Calculated properties

the reaction Al(hfac)(CH3)* → Al(CH3)* + hfac* on Ru(0001) (hfac: hexafluoroacetylacetonate) was studied in RPBE//rev-vdW-DF2 (remark: this method puts whole depositions too far uphill), where its reaction energy E_rxn, non-interacting separate adsorbates equals 0.89 eV.
Within optB88-vdW//rev-vdW-DF2, the elementary step CHCHCHCH* + O* → CHCHCHC* + OH* on Mo(110) (remark: not checked against measurements) is found to have a reaction energy E_rxn, non-interacting separate adsorbates of 0.75 eV.